beta-silicon nitride, C_i defect, charge 0, spin 1, about Cs symmetry, nucleus: N with 1 C at 1.40 Å, part of the defect and with the most spin
functional: r2SCAN on HSE06 geometries
remark: in a test radical the isotropic part was over 25% off the all-electron value
isotropic part of the nitrogen-14 hyperfine tensor: 39.2 MHz
nitrogen-14 anisotropic hyperfine parameter (A∥ − a)/2: -20.4 MHz